Relaxed structures from a DFT study of these cases:
- an O vacancy with added H near the interface of amorphous Hf0.5Zr0.5O2 on amorphous SiO2
- an O vacancy near the interface of amorphous Hf0.5Zr0.5O2 on amorphous SiO2

They can include metastable forms and reference structures, such as a clean host or a free molecule. Learned potentials proposed many of the starting structures, and made any amorphous part.

A periodic cell (HHf20O149Si35Zr20, charge +1), relaxed in r2SCAN:
225
Lattice="11 0 0 0 11 0 0 0 24.4819" pbc="T T T"
O 7.018 3.72 0.06
Hf 7.969 7.394 0.107
Si 7.974 2.402 0.168
Zr 3.229 10.771 0.287
O 0.707 8.673 0.482
O 1.125 3.326 0.581
O 7.018 1.287 0.94
Hf 4.258 7.597 0.956
O 9.278 2.833 1.075
Zr 10.561 4.722 1.168
O 6.176 8.027 1.218
Hf 10.738 10.277 1.266
O 1.503 0.277 1.353
O 8.628 5.881 1.45
O 9.002 8.745 1.407
Zr 7.261 10.138 1.503
O 3.931 0.891 1.916
O 9.072 0.198 2.026
O 3.357 9.279 1.961
Zr 2.199 2.174 2.089
O 0.55 5.999 2.369
O 4.184 3.356 2.485
O 3.355 6.729 2.544
Hf 5.652 1.958 2.717
O 0.219 1.752 3.05
O 7.356 3.031 2.979
O 0.182 9.131 2.997
O 5.819 10.833 2.96
Hf 9.247 1.98 3.114
Hf 7.791 5.019 3.131
O 9.752 4.216 3.232
O 7.524 9.177 3.332
O 1.732 3.702 3.44
Hf 1.631 7.695 3.356
Zr 9.317 8.293 3.476
O 5.865 5.495 3.588
Zr 3.681 10.504 3.576
Zr 3.853 5.012 3.658
O 2.555 1.107 4.003
O 8.258 6.653 4.291
O 8.193 0.67 4.394
Zr 0.302 5.085 4.411
O 10.89 7.189 4.576
O 2.695 8.837 4.628
O 5.362 1.72 4.68
O 2.146 6.064 4.714
Zr 6.692 10.166 4.899
Hf 1.101 2.118 5.002
O 9.939 2.49 5.252
O 4.682 10.213 5.292
O 3.86 3.91 5.397
O 7.5 4.421 5.406
O 9.171 9.083 5.409
O 6.163 8.235 5.531
O 0.229 0.301 5.552
Zr 6.512 6.261 5.66
O 4.456 6.354 5.664
O 1.236 3.941 5.888
Zr 9.19 0.493 6.138
O 10.091 5.361 6.108
Hf 4.173 8.414 6.252
Hf 4.441 2.208 6.376
Zr 9.792 7.387 6.432
Zr 8.904 3.758 6.604
Hf 2.767 5.223 6.643
O 2.388 1.606 6.695
O 7.311 10.74 6.769
Zr 0.977 10.334 7.095
O 7.974 6.704 7.152
O 0.476 8.3 7.166
O 8.383 1.933 7.288
O 2.809 9.629 7.449
O 4.85 0.596 7.608
O 5.888 2.93 7.657
O 3.307 6.981 7.691
O 9.968 10.483 7.791
O 1.175 5.708 7.887
O 3.408 3.756 8.034
O 5.095 8.796 8.024
O 0.14 3.065 8.234
Zr 6.756 1.044 8.319
O 5.795 5.754 8.33
Zr 1.936 2.287 8.646
O 8.856 4.33 8.603
Hf 1.651 7.611 8.709
O 1.107 0.409 8.771
O 9.833 6.734 9.134
Hf 4.04 10.354 9.057
Zr 10.894 4.75 9.233
Hf 7.804 6.101 9.173
Hf 5.139 4.032 9.346
Hf 4.829 7.335 9.441
O 3.448 1.36 9.662
O 6.072 10.538 9.663
O 8.465 1.131 9.75
O 6.872 7.724 9.777
O 3.152 8.537 9.785
O 0.443 8.993 9.85
Zr 10.224 10.837 9.794
O 6.007 2.257 10.18
O 6.909 4.608 10.324
O 3.841 5.714 10.308
O 1.049 6.379 10.279
O 1.519 3.804 10.515
Hf 8.091 2.94 10.659
O 9.113 9.306 10.756
H 4.113 3.569 11.025
O 9.92 3.811 10.997
Zr 10.44 7.66 10.958
Zr 7.087 9.424 10.999
O 0.005 1.086 11.078
O 8.693 6.478 11.435
O 5.138 8.355 11.351
O 4.01 10.65 11.403
Hf 4.325 1.691 11.522
Hf 2.309 5.512 11.721
Hf 0.384 2.76 11.971
Si 4.257 9.326 12.299
O 7.333 10.88 12.291
O 2.519 2.025 12.452
O 7.993 2.413 12.519
O 0.899 7.019 12.5
O 7.267 8.103 12.925
Si 8.346 6.871 12.959
O 2.919 8.754 12.98
O 5.545 1.649 13.051
Si 7.103 1.212 13.171
O 1.044 4.416 13.233
O 3.508 5.995 13.234
O 9.716 7.657 13.421
O 5.259 9.655 13.564
O 0.412 1.981 13.839
Si 1.942 1.508 13.92
O 7.866 5.752 13.988
Si 0.24 7.335 13.953
O 2.038 10.925 14.025
Si 6.302 8.597 14.201
Si 2.254 9.385 14.325
O 9.702 4.089 14.622
Si 4.4 6.053 14.567
O 5.53 7.247 14.598
O 0.833 8.676 14.584
O 7.555 0.912 14.692
Si 0.283 4.512 14.716
O 5.082 4.587 14.741
O 2.864 2.178 15.039
O 0.317 6.128 14.984
Si 8.4 4.837 15.241
O 7.302 9.314 15.252
O 3.209 9.184 15.592
O 7.256 3.852 15.831
Si 7.848 10.784 15.793
O 3.592 6.315 15.963
O 0.826 3.866 16.083
Si 5.645 3.854 16.082
O 5.072 2.357 16.34
O 9.407 10.854 16.256
O 8.836 5.836 16.441
Si 3.519 1.926 16.494
O 3.248 0.419 16.962
O 0.467 1.356 16.971
Si 3.45 9.837 17.047
O 7.06 0.109 17.154
Si 1.053 2.85 17.329
O 5.071 4.679 17.37
Si 4.306 6.119 17.415
Si 10.14 0.58 17.52
O 2.658 2.816 17.543
O 4.968 9.647 17.47
O 5.523 7.139 17.695
Si 8.985 5.76 18.054
O 2.519 9.058 18.103
Si 6.253 10.222 18.212
O 9.262 1.714 18.299
O 8.913 4.231 18.523
O 3.2 6.459 18.548
O 10.317 6.525 18.54
O 0.33 3.297 18.711
O 7.065 8.928 18.747
O 10.443 10.483 18.674
O 7.778 6.44 18.821
Si 6.538 7.409 18.919
Si 9.773 3.024 19.116
Si 2.665 7.867 19.196
O 5.937 0.155 19.484
O 1.247 7.609 19.85
Si 10.706 7.21 19.954
Si 9.889 10.168 20.172
O 9.876 8.56 20.311
O 5.891 7.09 20.364
O 3.665 8.398 20.37
O 8.404 10.742 20.447
Si 6.967 0.436 20.695
O 9.572 2.89 20.727
O 7.133 2.025 20.852
O 10.458 6.157 21.173
O 10.872 10.896 21.248
Si 4.675 7.551 21.316
Si 8.259 2.827 21.686
O 3.835 6.297 21.895
O 7.688 4.292 22.046
O 6.284 10.883 22.043
O 5.325 8.469 22.497
Si 0.373 0.333 22.713
O 0.929 1.876 22.722
Si 10.613 6.615 22.727
O 0.99 7.537 22.657
O 5.125 4.228 22.82
O 2.519 4.123 22.92
Si 3.803 5.142 23.044
O 8.481 2.064 23.126
Si 6.066 9.756 23.144
O 1.679 10.292 23.06
Si 6.631 4.632 23.237
O 9.361 7.478 23.22
O 6.745 6.17 23.633
Si 1.551 8.679 23.615
Si 1.879 2.826 23.653
O 10.744 5.404 23.81
O 10.366 0.015 23.909
O 7.448 9.39 23.922
O 3.124 8.614 24.016
O 2.993 1.832 24.303
O 5.195 10.356 24.39
O 3.871 5.903 24.468

A periodic cell (HHf20O149Si35Zr20, net moment 1 μB), relaxed in r2SCAN:
225
Lattice="11 0 0 0 11 0 0 0 24.4819" pbc="T T T"
O 7.062 3.687 0.064
Hf 8.055 7.347 0.148
Si 8.024 2.375 0.193
Zr 3.296 10.744 0.266
O 0.795 8.652 0.48
O 1.229 3.28 0.556
O 7.071 1.25 0.945
Hf 4.333 7.573 0.931
O 9.338 2.783 1.087
Zr 10.624 4.66 1.153
O 6.25 7.973 1.22
Hf 10.794 10.264 1.248
O 1.568 0.266 1.288
O 8.704 5.807 1.442
O 9.07 8.728 1.378
Zr 7.3 10.081 1.487
O 3.988 0.858 1.901
O 3.4 9.236 1.932
O 9.121 0.14 2.038
Zr 2.257 2.13 2.087
O 0.676 5.903 2.292
O 4.245 3.328 2.491
O 3.441 6.679 2.502
Hf 5.714 1.929 2.724
O 0.262 1.675 3.024
O 7.405 3.034 2.965
O 0.289 9.166 2.981
O 5.858 10.794 2.952
Hf 9.287 1.942 3.112
O 9.825 4.166 3.233
Hf 7.891 5.017 3.184
Hf 1.689 7.646 3.272
O 7.532 9.104 3.289
O 1.776 3.619 3.452
Zr 9.412 8.398 3.511
O 5.942 5.48 3.608
Zr 3.731 10.454 3.56
Zr 3.939 4.994 3.666
O 2.581 1.034 3.975
O 8.172 0.673 4.366
Zr 0.391 5.04 4.374
O 8.339 6.661 4.359
O 10.99 7.133 4.431
O 2.764 8.761 4.577
O 5.384 1.696 4.67
O 2.225 6.008 4.682
Zr 6.738 10.105 4.871
Hf 1.14 2.046 4.996
O 10.001 2.389 5.22
O 4.721 10.177 5.28
O 3.936 3.899 5.411
O 7.598 4.393 5.406
O 9.146 9.258 5.39
O 6.181 8.185 5.524
O 0.301 0.216 5.614
Zr 6.536 6.211 5.676
O 4.482 6.323 5.655
O 1.3 3.892 5.89
Zr 9.222 0.415 6.09
O 10.176 5.288 6.077
Zr 9.772 7.348 6.184
Hf 4.176 8.375 6.216
Hf 4.477 2.179 6.372
O 2.456 1.615 6.646
Zr 9.009 3.675 6.592
Hf 2.787 5.181 6.636
O 7.29 10.698 6.761
O 8.013 6.689 7.119
O 0.476 8.111 7.138
Zr 0.909 10.141 7.146
O 8.401 1.861 7.241
O 2.829 9.659 7.411
O 4.87 0.564 7.621
O 3.236 6.99 7.618
O 5.941 2.884 7.658
O 9.896 10.405 7.787
O 3.445 3.702 8.011
O 5.112 8.745 8.013
O 1.252 5.553 8.085
O 0.056 3.011 8.153
O 5.798 5.728 8.206
Zr 6.795 0.96 8.284
Zr 1.878 2.238 8.549
O 8.816 4.247 8.566
O 1.041 0.391 8.722
Hf 1.629 7.477 8.793
Hf 7.795 6.037 9.021
Hf 4.024 10.322 9.024
Hf 5.151 3.998 9.265
Zr 10.836 4.641 9.292
O 9.783 6.497 9.396
Hf 4.871 7.323 9.416
O 3.386 1.314 9.617
O 8.415 1.137 9.748
O 0.407 8.947 9.701
O 6.057 10.473 9.706
O 3.162 8.461 9.756
Zr 10.174 10.787 9.765
O 6.909 7.597 9.877
O 3.908 5.624 10.139
O 5.904 2.269 10.221
O 6.899 4.616 10.271
O 1.467 3.605 10.412
O 1.141 6.332 10.577
Hf 8.002 2.918 10.669
O 9.062 9.298 10.746
O 9.861 3.708 10.994
Zr 10.401 7.686 11.019
O 10.951 0.971 11.104
H 3.958 3.585 11.115
Zr 7.05 9.361 11.084
O 5.091 8.3 11.377
O 3.876 10.579 11.372
Hf 4.229 1.619 11.476
Hf 2.51 5.141 11.538
Hf 0.312 2.654 11.968
O 8.956 6.645 12.043
Si 4.164 9.275 12.295
O 7.328 10.892 12.282
O 2.444 1.979 12.435
O 7.867 2.437 12.541
O 0.372 7.858 12.707
O 5.435 1.585 13.013
O 1.004 4.402 13.078
O 3.477 5.877 13.102
O 7.248 8.213 13.115
O 2.914 8.664 13.115
Si 7.005 1.203 13.159
Si 8.384 7.07 13.466
O 5.193 9.734 13.497
O 0.358 1.896 13.825
Si 1.897 1.458 13.915
O 2.062 10.883 14.036
O 7.7 5.882 14.318
Si 0.055 7.636 14.264
Si 6.138 8.674 14.262
O 9.643 4.181 14.363
O 9.451 7.828 14.436
Si 0.232 4.605 14.539
Si 4.309 6.031 14.475
O 5.331 7.31 14.519
Si 2.317 9.369 14.465
O 7.417 0.93 14.698
O 5.065 4.607 14.706
O 0.426 6.179 14.82
O 2.804 2.194 15.004
O 0.959 8.722 15.039
Si 8.4 4.757 15.26
O 7.003 9.399 15.424
O 3.4 9.311 15.663
O 3.448 6.277 15.846
O 7.218 3.797 15.852
O 0.708 3.882 15.901
Si 7.64 10.862 15.867
Si 5.601 3.908 16.074
O 9.197 10.912 16.346
O 4.944 2.454 16.395
Si 3.39 2.011 16.497
O 9.145 5.415 16.53
O 0.293 1.447 16.945
O 3.076 0.52 17.003
Si 3.358 9.949 17.148
O 6.837 0.294 17.193
Si 0.884 2.96 17.212
O 5.069 4.832 17.317
Si 4.186 6.206 17.298
O 2.486 2.934 17.479
O 5.285 7.371 17.543
Si 9.995 0.667 17.55
O 4.764 9.861 17.853
Si 8.918 5.717 18.091
O 2.362 9.083 18.075
O 9.14 1.821 18.338
O 7.587 6.547 18.275
Si 6.171 10.384 18.33
O 3.077 6.479 18.447
O 0.144 3.493 18.558
O 10.17 6.573 18.616
Si 6.424 7.527 18.687
O 7.013 9.038 18.663
O 10.361 10.578 18.695
O 8.7 4.349 18.913
Si 2.588 7.878 19.148
Si 9.684 3.109 19.175
O 5.977 0.264 19.648
O 1.198 7.605 19.851
Si 10.656 7.236 19.996
O 5.891 7.109 20.161
Si 9.897 10.211 20.209
O 3.634 8.365 20.3
O 9.86 8.605 20.348
O 8.429 10.781 20.559
Si 7.024 0.52 20.832
O 9.694 2.851 20.787
O 7.215 2.107 20.935
O 10.452 6.161 21.196
Si 4.721 7.551 21.195
O 10.949 10.903 21.233
Si 8.386 2.855 21.755
O 3.947 6.277 21.823
O 7.852 4.331 22.12
O 6.345 10.984 22.185
O 5.407 8.51 22.326
Si 0.454 0.316 22.704
O 1.024 1.851 22.707
O 1.063 7.483 22.663
O 5.233 4.221 22.767
Si 10.678 6.574 22.752
O 2.627 4.094 22.883
Si 3.904 5.13 22.987
O 1.743 10.254 23.034
Si 6.13 9.718 23.134
O 8.576 2.048 23.166
Si 6.719 4.631 23.253
O 9.452 7.45 23.269
Si 1.992 2.796 23.63
O 6.794 6.169 23.644
Si 1.625 8.642 23.602
O 10.815 5.33 23.785
O 7.506 9.318 23.891
O 10.433 10.995 23.885
O 3.204 8.58 23.971
O 3.113 1.79 24.242
O 3.955 5.896 24.405
O 5.261 10.23 24.425

A periodic cell (HHf20O149Si35Zr20, charge +3), relaxed in r2SCAN:
225
Lattice="11 0 0 0 11 0 0 0 24.4819" pbc="T T T"
Hf 7.992 7.348 0.047
O 6.998 3.66 0.119
Si 7.955 2.33 0.17
Zr 3.214 10.708 0.246
O 0.679 8.61 0.447
O 1.137 3.254 0.546
O 7 1.209 0.949
Hf 4.287 7.562 0.887
O 9.276 2.757 1.058
Zr 10.594 4.658 1.095
O 6.207 7.989 1.243
Hf 10.732 10.221 1.23
O 1.507 0.211 1.34
O 8.681 5.76 1.287
O 8.99 8.661 1.418
Zr 7.239 10.037 1.499
O 3.935 0.81 1.886
O 9.071 0.124 2.036
Zr 2.211 2.107 2.038
O 3.313 9.192 1.959
O 0.536 5.98 2.339
O 4.196 3.274 2.42
O 3.377 6.656 2.465
Hf 5.663 1.88 2.655
Hf 7.804 4.928 2.912
O 0.237 1.702 3.03
O 7.368 2.937 2.965
O 0.202 9.083 2.971
O 5.807 10.758 2.975
Hf 9.258 1.902 3.087
O 9.745 4.157 3.188
Hf 1.672 7.655 3.253
O 1.75 3.661 3.383
O 7.564 9.18 3.374
O 5.878 5.405 3.47
Zr 9.345 8.277 3.485
Zr 3.846 4.939 3.555
Zr 3.699 10.439 3.553
O 2.607 1.072 4.005
O 8.236 6.568 4.071
Zr 0.284 5.064 4.339
O 8.237 0.617 4.449
O 2.158 6.015 4.637
O 10.92 7.171 4.59
O 2.783 8.729 4.572
O 5.426 1.649 4.661
Hf 1.11 2.091 4.944
Zr 6.701 10.158 4.917
O 9.959 2.408 5.249
O 3.841 3.836 5.32
O 4.668 10.202 5.344
O 7.428 4.343 5.397
Zr 6.561 6.216 5.425
O 0.303 0.217 5.523
O 6.163 8.208 5.463
O 9.188 9.022 5.479
O 4.483 6.277 5.582
O 1.213 3.915 5.843
O 10.045 5.3 6
Hf 4.196 8.299 6.141
Zr 9.276 0.429 6.15
Hf 4.428 2.155 6.27
Zr 9.919 7.357 6.442
Zr 8.879 3.709 6.513
Hf 2.743 5.189 6.539
O 2.352 1.543 6.679
O 7.375 10.66 6.835
O 7.983 6.649 7.02
Zr 1.254 10.583 7.141
O 0.409 8.528 7.196
O 8.418 1.876 7.291
O 2.813 9.362 7.376
O 5.934 2.851 7.582
O 3.347 6.838 7.727
O 4.744 0.687 7.778
O 1.062 5.848 7.763
O 3.437 3.756 7.889
O 5.12 8.721 7.98
O 10.416 10.981 7.962
Zr 6.805 0.964 8.335
O 5.757 5.69 8.311
O 0.421 3.093 8.369
O 8.97 4.314 8.53
Hf 1.66 7.703 8.593
Zr 2.157 2.341 8.804
O 2.201 0.313 8.933
Hf 7.772 6.039 8.964
Hf 4.032 10.202 8.969
O 9.776 6.76 9.123
Hf 5.219 3.837 9.203
Zr 10.96 4.806 9.23
Hf 4.875 7.277 9.355
O 6.107 10.444 9.63
O 8.531 1.098 9.769
O 6.911 7.628 9.781
O 3.174 8.431 9.775
O 0.445 9.117 9.835
Zr 10.258 10.893 9.932
O 3.719 2.684 10.128
O 6.134 2.181 10.188
O 6.95 4.557 10.219
O 1.081 6.514 10.264
Hf 8.151 2.938 10.616
O 4.033 5.583 10.624
O 0.367 1.284 10.738
O 1.504 4.053 10.715
O 9.108 9.375 10.84
Zr 10.382 7.701 10.861
O 9.941 3.851 10.965
Zr 7.069 9.372 11.033
O 5.111 8.339 11.291
O 3.959 10.669 11.266
H 4.601 5.642 11.411
Hf 4.415 1.597 11.641
O 8.817 6.621 11.686
Hf 0.391 2.831 11.97
Hf 2.01 5.665 11.963
Si 4.171 9.302 12.19
O 7.158 10.945 12.229
O 2.624 2.066 12.489
O 8.16 2.366 12.472
O 0.556 7.054 12.6
O 2.826 8.718 12.861
O 7.182 8.149 12.975
O 5.649 1.912 13.095
Si 7.155 1.279 13.155
Si 8.303 6.951 13.168
O 0.962 4.443 13.339
O 3.407 6.023 13.313
O 5.13 9.693 13.468
O 0.402 1.859 13.71
Si 1.954 1.49 13.898
O 2.174 10.915 13.925
O 7.697 5.74 14.028
O 9.488 7.703 13.99
Si 0.062 7.417 14.145
Si 6.163 8.665 14.203
Si 2.256 9.369 14.27
O 9.645 4.184 14.648
O 5.395 7.316 14.597
O 0.8 8.764 14.573
O 7.598 0.931 14.655
Si 4.323 6.08 14.652
Si 0.212 4.587 14.847
O 5.022 4.621 14.776
O 2.748 2.194 15.078
O 0.383 6.185 15.111
Si 8.292 4.851 15.274
O 7.134 9.399 15.252
O 3.208 9.126 15.529
O 7.187 3.812 15.841
Si 7.786 10.819 15.8
O 0.741 3.829 16.144
Si 5.577 3.834 16.101
O 3.536 6.311 16.052
O 4.993 2.335 16.313
O 9.339 10.814 16.271
Si 3.45 1.89 16.508
O 8.729 5.843 16.473
O 3.197 0.359 16.893
O 0.404 1.31 16.985
Si 3.439 9.781 16.999
O 6.984 0.189 17.14
Si 0.993 2.791 17.379
O 5.018 4.633 17.408
O 4.964 9.621 17.408
Si 10.077 0.535 17.539
Si 4.285 6.086 17.489
O 2.599 2.75 17.584
O 5.525 7.094 17.704
Si 8.94 5.735 18.079
O 2.536 8.998 18.069
Si 6.228 10.22 18.174
O 9.201 1.672 18.313
O 8.875 4.198 18.52
O 10.298 6.488 18.508
O 3.209 6.431 18.642
O 7.093 8.93 18.634
O 10.37 10.427 18.68
O 0.278 3.235 18.758
O 7.771 6.427 18.894
Si 6.55 7.428 18.906
Si 9.711 2.981 19.132
Si 2.644 7.857 19.222
O 5.883 0.081 19.488
O 1.198 7.639 19.818
Si 10.675 7.18 19.921
Si 9.821 10.106 20.177
O 9.808 8.498 20.313
O 5.893 7.199 20.36
O 3.603 8.397 20.428
O 8.341 10.684 20.479
Si 6.9 0.377 20.706
O 9.503 2.841 20.739
O 7.058 1.968 20.87
O 10.473 6.095 21.123
O 10.82 10.833 21.241
Si 4.651 7.535 21.32
Si 8.194 2.766 21.693
O 3.865 6.223 21.844
O 7.658 4.235 22.094
O 6.202 10.82 22.051
O 1.008 7.476 22.619
O 5.29 8.386 22.567
Si 0.347 0.286 22.685
O 0.919 1.822 22.685
Si 10.644 6.539 22.672
O 2.513 4.067 22.884
O 5.107 4.151 22.861
Si 3.793 5.09 23.01
O 1.65 10.243 23.039
O 8.42 1.986 23.128
O 9.386 7.389 23.184
Si 6.049 9.691 23.157
Si 6.604 4.571 23.282
Si 1.882 2.763 23.603
Si 1.531 8.629 23.579
O 6.705 6.112 23.681
O 10.804 5.327 23.753
O 7.457 9.338 23.899
O 10.353 10.989 23.902
O 3.101 8.587 23.998
O 2.989 1.762 24.268
O 3.842 5.879 24.422
O 5.202 10.25 24.447

A periodic cell (HHf20O149Si35Zr20, charge +1), relaxed in r2SCAN:
225
Lattice="11 0 0 0 11 0 0 0 24.4819" pbc="T T T"
O 6.986 3.743 0.062
Hf 7.963 7.396 0.124
Si 7.94 2.426 0.167
Zr 3.225 10.81 0.256
O 0.642 8.734 0.466
O 1.113 3.322 0.57
Hf 4.247 7.64 0.932
O 6.985 1.318 0.953
O 9.249 2.848 1.067
Zr 10.569 4.72 1.169
O 6.166 8.042 1.203
O 1.526 0.299 1.298
Hf 10.729 10.354 1.282
O 8.997 8.785 1.373
Zr 7.231 10.14 1.485
O 8.634 5.963 1.556
O 3.945 0.912 1.895
O 9.019 0.203 2.018
O 3.314 9.285 1.987
Zr 2.194 2.173 2.072
O 0.611 5.986 2.318
O 4.209 3.396 2.493
O 3.407 6.755 2.541
Hf 5.657 1.977 2.714
O 0.191 1.663 2.994
O 7.353 3.065 3.016
O 0.185 9.164 2.973
O 5.816 10.82 2.965
Hf 9.229 1.973 3.104
O 9.788 4.206 3.229
Hf 7.846 5.041 3.252
Hf 1.654 7.729 3.323
O 7.489 9.111 3.292
O 1.674 3.642 3.413
Zr 9.318 8.287 3.396
Zr 3.713 10.518 3.57
Zr 3.939 5.062 3.664
O 5.925 5.524 3.685
O 2.528 1.073 3.951
O 8.154 0.657 4.377
Zr 0.367 5.08 4.369
O 8.329 6.687 4.421
O 10.92 7.197 4.478
O 5.297 1.687 4.658
O 2.187 6.064 4.682
O 2.695 8.828 4.662
Zr 6.712 10.096 4.885
Hf 1.099 2.07 4.984
O 9.969 2.414 5.2
O 9.16 9.142 5.319
O 4.697 10.166 5.301
O 3.894 3.901 5.368
O 7.611 4.435 5.478
O 0.256 0.24 5.574
O 6.159 8.176 5.589
O 4.454 6.335 5.681
O 1.286 3.918 5.838
Zr 6.538 6.201 5.826
Zr 9.201 0.426 6.09
O 10.157 5.369 6.058
Hf 4.155 8.374 6.223
Zr 9.77 7.382 6.291
Hf 4.422 2.202 6.366
O 2.406 1.558 6.64
Zr 9.08 3.698 6.633
Hf 2.787 5.186 6.622
O 7.308 10.701 6.755
O 0.429 8.258 7.113
O 8.409 1.892 7.239
O 8.063 6.758 7.21
Zr 0.919 10.296 7.164
O 4.85 0.562 7.612
O 5.91 2.881 7.623
O 3.345 6.939 7.719
O 2.717 9.501 7.684
O 9.942 10.452 7.796
O 1.197 5.682 7.871
O 0.078 3.088 7.991
O 3.446 3.732 7.989
O 5.052 8.815 8.021
O 5.893 5.748 8.189
Zr 6.808 1.027 8.28
Zr 1.885 2.288 8.621
O 8.887 4.308 8.583
Hf 1.622 7.552 8.648
O 1.02 0.454 8.811
Hf 4.101 10.405 9.04
Zr 10.954 4.656 9.238
Hf 7.917 6.073 9.202
O 9.921 6.644 9.231
Hf 5.202 3.996 9.301
Hf 4.952 7.283 9.314
O 3.417 1.308 9.61
O 6.125 10.504 9.637
O 8.444 1.115 9.718
O 6.92 7.699 9.745
O 0.467 8.957 9.834
Zr 10.22 10.865 9.847
O 3.106 8.161 10.055
O 6.015 2.244 10.152
O 1.414 3.5 10.23
O 6.957 4.583 10.278
O 1.173 6.333 10.32
O 4.115 5.724 10.353
Hf 8.143 2.914 10.669
H 4.061 3.522 10.801
O 9.15 9.281 10.797
O 9.93 3.836 10.984
Zr 10.464 7.623 10.966
Zr 7.141 9.402 10.987
O 10.785 1.137 11.16
O 5.176 8.363 11.359
O 4.04 10.663 11.353
Hf 4.311 1.744 11.457
O 8.677 6.489 11.474
Hf 2.788 6.738 11.58
Hf 0.463 2.836 11.998
Si 4.351 9.398 12.288
O 7.276 10.861 12.288
O 2.543 2.089 12.424
O 7.947 2.402 12.518
O 0.881 7.141 12.534
O 2.977 8.683 12.86
O 5.495 1.644 13.013
Si 8.33 6.861 13.003
O 7.243 8.092 12.957
Si 7.05 1.207 13.162
O 3.536 6.138 13.321
O 0.689 4.314 13.387
O 9.68 7.662 13.483
O 5.247 9.659 13.618
O 0.43 1.734 13.736
Si 1.979 1.45 13.86
O 2.325 10.878 13.864
O 7.854 5.73 14.025
Si 0.203 7.367 14.001
Si 6.312 8.598 14.246
Si 2.311 9.349 14.262
O 0.857 8.735 14.546
O 7.479 0.919 14.693
Si 4.393 6.1 14.672
O 5.561 7.263 14.713
O 5.001 4.604 14.819
Si 0.148 4.545 14.878
O 2.795 2.148 15.044
O 9.588 4.082 14.987
O 0.257 6.186 15.063
O 7.316 9.331 15.27
Si 8.277 4.91 15.389
O 3.238 9.093 15.533
Si 7.82 10.813 15.801
O 7.145 3.915 15.968
O 3.585 6.363 16.065
Si 5.539 3.845 16.158
O 0.83 3.912 16.196
O 9.377 10.896 16.248
O 5.017 2.322 16.339
Si 3.469 1.868 16.481
O 8.625 6.014 16.532
O 3.234 0.336 16.883
O 0.433 1.357 16.991
Si 3.463 9.762 16.992
O 7.035 0.105 17.173
Si 1.039 2.832 17.385
O 4.981 9.576 17.425
Si 10.096 0.602 17.528
O 4.927 4.61 17.462
Si 4.266 6.092 17.519
O 2.641 2.721 17.581
O 5.54 7.042 17.8
Si 8.944 5.828 18.113
O 2.524 9.013 18.058
Si 6.235 10.182 18.207
O 9.219 1.738 18.303
O 8.973 4.268 18.456
O 10.29 6.605 18.542
O 3.168 6.455 18.649
O 7.062 8.899 18.747
O 10.371 10.491 18.68
O 0.334 3.244 18.79
O 7.787 6.414 19.034
Si 6.541 7.388 19.012
Si 9.752 3.04 19.119
Si 2.637 7.892 19.226
O 5.875 0.104 19.479
O 1.208 7.697 19.872
Si 10.675 7.262 19.972
Si 9.828 10.196 20.185
O 3.634 8.451 20.391
O 9.828 8.592 20.355
O 5.868 7.147 20.453
O 8.337 10.753 20.457
Si 6.891 0.428 20.694
O 9.485 2.919 20.719
O 7.047 2.019 20.852
O 10.451 6.181 21.171
O 10.803 10.948 21.248
Si 4.617 7.59 21.356
Si 8.176 2.832 21.676
O 3.766 6.329 21.892
O 7.611 4.3 22.033
O 6.206 10.871 22.042
O 5.248 8.474 22.572
Si 0.335 0.373 22.706
O 0.908 1.908 22.697
Si 10.594 6.624 22.731
O 0.972 7.544 22.68
O 5.074 4.266 22.834
O 2.473 4.159 22.913
Si 3.751 5.179 23.045
O 1.635 10.321 23.027
O 8.415 2.075 23.117
Si 6.586 4.654 23.244
O 9.338 7.479 23.221
Si 6.041 9.755 23.164
Si 1.861 2.844 23.632
Si 1.501 8.724 23.613
O 6.728 6.185 23.65
O 10.707 5.404 23.809
O 10.345 0.086 23.923
O 7.44 9.392 23.901
O 3.074 8.675 24.029
O 2.998 1.855 24.255
O 5.208 10.351 24.442
O 3.822 5.95 24.461
